Calculated properties

bare Re(0001) surface, ordered monolayer of the amine C8H19N (R-NH2 → RNH2*, R = octyl), 4.36 molecules per square nanometre, with 2 in the computational cell by optB88-vdW on rev-vdW-DF2 geometries (remark: not checked against measurements) => energy change per molecule on reaction of the gas with the uncoated surface (negative if energy is released) -1.78 eV
Al(N(CH3)2)3 adsorbed on Al/Sc-terminated Al3Sc(111) precovered with 2.5 (Cp) per nm², surface cell area 2.03 nm² by rev-vdW-DF2 (remark: the surface itself rearranges) => nearest-neighbour distance from adsorbate Al to surface Al 2.79 Å, shortest Al–Sc bond length between adsorbate and surface 2.97 Å, shortest N–Sc bond length between adsorbate and surface 2.33 Å, shortest N–Al bond length between adsorbate and surface 2.12 Å, longest aluminum-nitrogen bond length in the adsorbate 1.94 Å, longest carbon-nitrogen bond length in the adsorbate 1.48 Å
SiHI2 adsorbed on Si-terminated NbSi2(10-12) precovered with 7.8 CH3 per nm², 1.53 nm² cell by RPBE//rev-vdW-DF2 (remark: the same calculation in rev-vdW-DF2 missed its lab check on clean surfaces; the surface itself rearranges; the layer rearranges into a higher form than its reference, and a lower one may exist; an adsorbate has partly split; an adsorbed state may be short-lived; may include a further rebuilding of the surface) => adsorption energy difference from the bare surface (positive if weaker) 1.60 eV
the reaction CH3N* → CH2N* + H* on Al/Cu-terminated η2-CuAl(001) (axes b < c < a) by rev-vdW-DF2 (remark: this method missed its lab check) => energy barrier for the surface reaction from the adsorbed initial state 0.37 eV
orthorhombic MgZnO₂ (Pmc2₁), K replacing Mg (K(Mg)), alloy with ordered site occupancies, growth conditions best suited to forming the defect, μ_K − μ_K(elemental) = -1.68 eV, μ_Mg − μ_Mg(elemental) = -4.85 eV by r²SCAN with HSE06 band edges (remark: the host itself is unstable; the chemical potentials are unsure; not converged with the cell's size; not checked against measurements) => defect formation energy at the valence band maximum (q = +1) 3.09 eV, defect formation energy at the valence band maximum (q = -1) 3.76 eV, defect formation energy at mid-gap 1.83 eV
F-terminated Si(100)-(2×1) (one F per dimer atom), N atom (bonded to 2 C and Zr; one of 2 alike) of intact adsorbed ZrCp(NMe2)3, adsorbate coverage of 0.85 per nm² by HSE06 ΔSCF on r²SCAN+rVV10 geometries (remark: its lab check passed, but had no case like this; at best metastable, as a reacted form is lower) => N 1s core ionization energy (relative to the vacuum level of the surface with no adsorbate, calibrated using one experimental peak) 403.45 eV
otherwise uncovered (110) surface of InAs, reaction CH3* → CH3(g) (desorption of a radical) at a surface In atom, with a bare neighbouring As atom, 1.57 nm² surface cell by r²SCAN+rVV10 (remark: not checked against measurements) => desorption energy 1.03 eV
(CH₃)₃CN ligand loss, Mo((CH₃)₃CN)2(N(CH₃)₂)2* → Mo((CH₃)₃CN)(N(CH₃)₂)2* + (CH₃)₃CN*, on the (321) surface of molybdenum carrying 9.0 preadsorbed NH per nm², surface cell area 1.67 nm² by optB88-vdW//rev-vdW-DF2 (remark: the same calculation in rev-vdW-DF2 missed its lab check on clean surfaces' barriers; the barrier may be far too high, as the path may not begin at the reactant's lowest pose; the layer rearranges into a higher form than its reference, and a lower one may exist; the search may have missed a lower arrangement of the layer; DFT didn't follow the whole path; the clean surface's value is doubtful) => TS energy shift, covered minus clean surface, gas-referenced 4.58 eV
amorphous indium-gallium oxide (1:1 In:Ga), Ga atom (bonded to 5 O; to 4 O without the defect; 3.68 Å from the defect) at an O vacancy holding one H (charge -1; as H on metal; the missing O was bonded to 3 In and 1 Ga; nearest metals Ga at 1.9 Å, In at 2.4 Å, In at 2.6 Å, In at 2.7 Å and In at 3.1 Å) by r²SCAN (remark: not checked against measurements; a learned potential made the glass; it may ionize in a larger cell; metals trap two of the electrons, and in HSE06 such forms are almost never as stable as charge +1; includes a lasting rearrangement of the glass; without the cell's charged background, about 0.2 eV higher per unit of positive charge; with the core hole its sign may differ) => initial-state contribution to the Ga 1s binding energy shift from the average over Ga atoms in the defect-free film 0.09 eV, initial-state contribution to the Ga 1s binding energy shift, referenced to the same atom with no defect present 0.23 eV
cyclo[CH(SiI₃)CHCHCHCH] on the Mo/Si-terminated tetragonal MoSi₂(110) surface by detailed balance with unit sticking on optB88-vdW//rev-vdW-DF2 (remark: the same calculation in rev-vdW-DF2 missed its lab check on binding energies; some starts fell apart, so it may be short-lived) => base-10 logarithm of the desorption rate constant in s⁻¹ at 200 °C -13.2, base-10 logarithm of the desorption rate constant in s⁻¹ at 300 °C -7.7, base-10 logarithm of the desorption rate constant in s⁻¹ at 400 °C -3.9
amorphous Ga-Zn oxide (Ga:Zn = 1:1), O atom (bonded to 2 Ga and 1 Zn at 1.84 to 2.03 Å), defect-free, quenched sample 5 by r²SCAN (remark: such values missed their lab check; a learned potential made the glass) => ¹⁷O C_Q 4.33 MHz, electric field gradient asymmetry parameter 0.01
wurtzite AlN(0001) thin film sandwiched between TaC(110) electrodes under short-circuit conditions, 8 cation planes thick, rock-salt TaC strained to fit the film, abrupt single-domain model, at the interface that the polarization points away from by r²SCAN+rVV10 (remark: not checked against measurements; an electrode reconstructed) => film–electrode spacing, measured from the outermost cations to the first electrode plane 2.55 Å, corrugation of the electrode plane nearest the film 0.86 Å, net charge of the nearer electrode half by Bader partitioning, normalised to interface area 3.77 e/nm², ⟨q_Bader⟩ of the film's outermost N atoms -2.15 e, maximum N–cation rumpling at the film's termination (positive for N outward) 0.82 Å
the aqueous cleavage of the In-O bond of In(OH)2(H2O)-OIn(OH)2(H2O) (a cluster model of In2O3) by acetic acid, 3 further explicit waters, etchant at 1 mol/L, a path on which the metal first binds the new group by LC-ωPBE-D3(BJ)/SMD//B3LYP-D4 (remark: this method missed its lab check; includes the metal's uptake of water; the metal may hold too few waters; forms with a further bridge, which can be much lower, were left out) => complexation free energy at 25 °C (reactant complex minus separated reactants) -66.9 kJ mol⁻¹, Gibbs free energy of the first intermediate (bond intact, new non-water ligand on the metal) relative to the separated reactants at 25 °C -82.9 kJ mol⁻¹, ΔG of TS2 vs. separated reactants (In–O formation, 25 °C) -62.4 kJ mol⁻¹, free energy of intermediate 2, with the bond unbroken and a new non-aqua ligand on the metal centre, relative to the isolated reactants at 25 °C -88.2 kJ mol⁻¹, Gibbs free energy of TS3 (In-O bond cleavage) relative to the separated reactants at 25 °C -48.7 kJ mol⁻¹
cubic GaAl₃P₄ (P4̄3m), C replacing P (C(P)), ordered alloy by DD-RSH-CAM + a hydrogenic model with r²SCAN's band mass (remark: this method missed its lab check) => transition level ε(0/-1) measured from the VBM 0.12 eV, transition level ε(0/-1) measured down from the CBM 2.34 eV
α-cristobalite SiO₂(101) with a surface NH₂ density of 4.9 nm⁻², etch step (*O)2Si(OH)2 + H2O(g) + H2O(g) → (*O)Si(OH)3 + *OH + H2O(g) (H2O breaking the Si-O back bond, with a second H2O as the proton's relay; once the site has reacted with 1 H2O), 1.63 nm² surface cell by r²SCAN+rVV10 (remark: the surface is metastable, as it has a lower form; charges from the smooth valence density) => Bader charge of the reacting Si atom at the transition state 3.24 e
gas-phase reaction Hf(MeCp)2(CH3)2 + SiH(NH2)3 → HfH(MeCp)(CH3)2 + Si(NH2)3(cyclo[C(CH3)CHCHCHCH]), second reactant: a molecular model of a hydride on nitride; surface modeled: silicon nitride by transition-state theory with Eckart tunneling on PBE0-D3(BJ)//ωB97X-D3(BJ) (remark: not checked against measurements; another of the model's groups binds in the highest saddle, which may lie too low) => log10 k at 100 °C (high-pressure limit, k in cm³ molecule⁻¹ s⁻¹) -38.3, log10 k at 200 °C (high-pressure limit, k in cm³ molecule⁻¹ s⁻¹) -33.8, log10 k at 300 °C (high-pressure limit, k in cm³ molecule⁻¹ s⁻¹) -30.9, log10 k at 400 °C (high-pressure limit, k in cm³ molecule⁻¹ s⁻¹) -28.8